Calculated properties

| compound | case | method | remark | result |
|---|---|---|---|---|
| ReSi contact to Si(111), with Al segregation | - | r2SCAN with HSE06 band edges | this method failed its lab check | electron injection barrier 0.27 eV; hole injection barrier 0.84 eV |
| Hf3Ge(110) (P42/n)/SiC(110) (F-43m) | - | r2SCAN+rVV10 with HSE06 band edges | this method failed a lab check: a barrier's change between two metals on one substrate | electron injection barrier 0.50 eV; hole injection barrier 1.72 eV |
| NiSi(001)/Si(001), O interstitial at the interface | 1.12×10¹⁴ atoms/cm² | HSE | another sort of site lies lower; an idealized interface; the same calculation in r2SCAN failed its lab check | n-type SBH 0.90 eV; p-type Schottky barrier height 0.25 eV |
| Au contact to AlGaN2(10-10) | - | r2SCAN with HSE06 band edges | this method failed its lab check | electron injection barrier 2.21 eV; hole injection barrier 1.98 eV |
| a-La2Ti2O7 in contact with InGaAs2 | - | r2SCAN with hybrid band edges | a learned potential made the glass; this method failed its lab check | ΔEc (insulator relative to the semiconductor) 2.13 eV; ΔEv (barrier for holes) 2.436 eV |
| YPt3(100) (Pm-3m)/Y2Si2O7(110) (C2/m) | - | r2SCAN+rVV10 with HSE06 band edges | this method failed a lab check: a barrier's change between two metals on one substrate | electron injection barrier 2.08 eV; hole injection barrier 4.53 eV |
| Ir(001) on HfO2(210) (polar orthorhombic hafnia structure) | - | r2SCAN+rVV10 with HSE06 band edges | - | electron injection barrier 3.26 eV |
| TaN(10-10) (P-6m2)/YF3(010) (Pnma) | - | r2SCAN+rVV10 with HSE06 band edges | this method failed a lab check: a barrier's change between two metals on one substrate | electron injection barrier 4.81 eV; hole injection barrier 5.50 eV |
| Pm-3m LuPd(100) on I41/a ZrGeO4(001) | - | r2SCAN+rVV10 with HSE06 band edges | this method failed a lab check: a barrier's change between two metals on one substrate | electron injection barrier 0.63 eV; hole injection barrier 5.19 eV |
| Nb2AlC(0001) (P63/mmc)/B6As(01-12) (R-3m) | - | r2SCAN+rVV10 with HSE06 band edges | this method failed a lab check: a barrier's change between two metals on one substrate | electron injection barrier 1.08 eV; hole injection barrier 2.31 eV |
| Li(110)/LaScO3(001) interface | - | r2SCAN+rVV10 with HSE06 band edges | - | electron injection barrier 1.29 eV |
| Pt3Sn(111)/polar orthorhombic hafnia-type ZrO2(110) interface | - | r2SCAN+rVV10 with HSE06 band edges | - | electron injection barrier 2.70 eV |
| Ni3Sn4 contact to c-BN(110) | - | r2SCAN with HSE06 band edges | this method failed its lab check | electron injection barrier 2.36 eV; hole injection barrier 3.42 eV |
| TaSi2 on Si(110), with segregated H | - | r2SCAN with HSE06 band edges | this method failed its lab check | electron injection barrier 0.48 eV; hole injection barrier 0.64 eV |
| Pm-3m NiAl(110) on Pm-3m PbTiO3(100) | - | r2SCAN+rVV10 with HSE06 band edges | this method failed a lab check: a barrier's change between two metals on one substrate | electron injection barrier 0.24 eV; hole injection barrier 2.47 eV |
| Pm-3m TmTl(100) on Fm-3m MgO(100) | - | r2SCAN+rVV10 with HSE06 band edges | this method failed a lab check: a barrier's change between two metals on one substrate; 4f levels left out | electron injection barrier 1.46 eV; hole injection barrier 5.23 eV |
| YCo2 contact to AlGaN2(0001) | - | r2SCAN with HSE06 band edges | this method failed its lab check | electron injection barrier 0.70 eV; hole injection barrier 3.48 eV |
| amorphous Ti0.7Al0.3O1.85 on SiGe3 | - | r2SCAN with hybrid band edges | a learned potential made the glass; this method failed its lab check | ΔEc (insulator relative to the semiconductor) 0.985 eV; ΔEv (barrier for holes) 3.488 eV |
| HfH2 contact to AlN(0001) | - | r2SCAN with HSE06 band edges | this method failed its lab check | electron injection barrier 1.45 eV; hole injection barrier 4.15 eV |
| Cr(110)/Ta2O5(111) interface | - | r2SCAN+rVV10 with HSE06 band edges | - | electron injection barrier 0.73 eV |
| Te substituting for P at the Au(001)/InP(001) interface | 1.43×10¹⁴ atoms/cm² | HSE | a lone dopant may differ; an idealized interface; the same calculation in r2SCAN failed its lab check on Si and Ge | n-type SBH 0.11 eV; p-type Schottky barrier height 1.24 eV |
| Fm-3m Al(110) on Pn-3m SiC2N4(110) | - | r2SCAN+rVV10 with HSE06 band edges | this method failed a lab check: a barrier's change between two metals on one substrate | electron injection barrier 2.52 eV; hole injection barrier 3.05 eV |
| NiSi(111) (Pnma)/Cu2SiS3(010) (Cc) | - | r2SCAN+rVV10 with HSE06 band edges | this method failed a lab check: a barrier's change between two metals on one substrate | electron injection barrier 1.75 eV; hole injection barrier 0.75 eV |
| NbN(100) (Fm-3m)/YInO3(10-10) (P63cm) | - | r2SCAN+rVV10 with HSE06 band edges | this method failed a lab check: a barrier's change between two metals on one substrate | electron injection barrier 0.38 eV; hole injection barrier 3.19 eV |